Calculated properties

According to r2SCAN+rVV10, N₂Ni₆Sb (P-31m) has a net magnetization of 0.0 μB/atom.
According to DFT (r2SCAN), B₂Rh₂Sr (Fddd) has a net magnetization of 0.0 μB/atom.
At the DFT (r2SCAN) level, AgKO₂ (C2/m) shows a net magnetization of 0.0 μB/atom.
At the DFT (r2SCAN) level, Bi₃Cd₂In₄ (R-3m) shows a net magnetization of 0.0 μB/atom.